[r2SCAN + T-matrix and Boltzmann transport] IGZO in #160, point defect Al(i), orientationally averaged, ordered configuration, +3 charge state, without scattering by free carriers (remark: this method missed its lab check on dopants that give free carriers; the defect's scattering is probably a little low; the real, disordered material conducts heat much less well): defect concentration for a 10% reduction in lattice thermal conductivity at 300 K = 1.2e+19 cm⁻³, defect concentration for a 50% reduction in lattice thermal conductivity at 300 K = 2.1e+20 cm⁻³
[r2SCAN + T-matrix and Boltzmann transport] diamond cubic elemental silicon in #227, point defect W(Si), net charge: -1, unpaired electrons: 1, free-carrier scattering omitted (remark: this method missed its lab check on dopants that give free carriers; leaves out scattering by the defect's spin or reorientation; sensitive to a small gap between the defect's levels): defect concentration for a 10% reduction in lattice thermal conductivity at 300 K = 1.6e+18 cm⁻³, defect concentration for a 50% reduction in lattice thermal conductivity at 300 K = 3.6e+19 cm⁻³